First-principles data

crystal  space group  case  functional  result
Ca4Al6O13 (tetracalcium trialuminate)  I-43m, cubic  (100) facet  r2SCAN+U  specific surface energy 1.68 J m-2
MnWO4 (manganese(II) tungstate)  P2/c, monoclinic  -  r2SCAN+U with independent particles and r2SCAN+U's gap, at 589 nm  birefringence Δn at 589 nm for a photon energy below the direct gap 0.272; refractive index at 589 nm (for photon energies below the direct gap) 2.54
Th3In  Pm-3m, cubic  -  r2SCAN meta-GGA  red-green coordinate a* minus yellow-blue coordinate b* -0.4
V2O3(SeO4)2  C2/c, monoclinic  -  derived from HSE06, and from the Bethe-Salpeter equation (on r2SCAN's bands, from G0W0's gap), with any spin-orbit correction  lowest bright exciton energy (incl. any SOC shift) 3.23 eV